CuInP2S6-type monolayer of CuInP2Se6, in a form with no polar shift, on its own relaxed lattice by r2SCAN+rVV10 (remark: not checked against measurements) → energy measured from the polar state 105.40 meV per 10-atom cell
CuInP2S6 (monolayer, structure type CuInP2S6), at -1% biaxial strain, in a form with no polar shift, on the polar form's lattice by LDA (remark: not checked against measurements) → energy measured from the polar state 185.82 meV per 10-atom cell